| crystal | system | method | remark | +2/0 trap level above the valence band edge of amorphous Y2O3 [eV] |
|---|---|---|---|---|
| oxygen vacancy near the a-Y2O3/a-SiO2 interface | 1.3 Å from interface 1 in a-SiO2, coordinated by 2 Si and 1 Y | TASK | one site in one model; includes a wider rearrangement of the stack; not converged with the cell's size; the same calculation in HSE06 missed its lab check | 1.44 |